Simulation summary

[DFT (r2SCAN)] FeNi₂Pd [R3m]: net magnetic moment μ = 1.20 Bohr magnetons per atom
[DFT-PBE] HfN₅V₂Zr₂ [R3̄m] (remark: doubtful: it includes the strain energy of another functional's geometry): E_f = -1.39 eV/atom
[DFT (LDA)] B2 RhY [Pm3̄m]: D(E) averaged from about 0.2 eV below to about 0.2 eV above E_F = 0.532 states/eV per atom
[optB88-vdW] Ti2SeTe3 [P21/m]: E_f = -0.84 eV/atom